Calculated properties

Crystal	Case	Method	Remark	Result
an O vacancy with 2 Al in place of Hf and Zr beside it near the interface of orthorhombic Hf0.5Zr0.5O2(100) on amorphous SiO2	0.3 Å into the orthorhombic Hf0.5Zr0.5O2 from interface 1	r2SCAN	one site in one model; a metastable level in HSE06; the same calculation in HSE06 missed its lab check	transition level above valence band of orthorhombic Hf0.5Zr0.5O2 (+2/+1) 1.00 eV; transition level above valence band of orthorhombic Hf0.5Zr0.5O2 (+1/0) 0.44 eV; transition level above valence band of orthorhombic Hf0.5Zr0.5O2 (-1/-2) 2.59 eV
near-interface H interstitial in the o-Hf₀.₅Zr₀.₅O₂(100)/a-Al₂O₃ stack	2.5 Å into the amorphous Al2O3 from interface 2, bonded to 1 O at charge +1, bonded to 2 Al at charge -1	TASK	one site in one model; one charge is only metastable; the same calculation in HSE06 missed its lab check	transition level above valence band of orthorhombic Hf0.5Zr0.5O2 (+1/0) 5.67 eV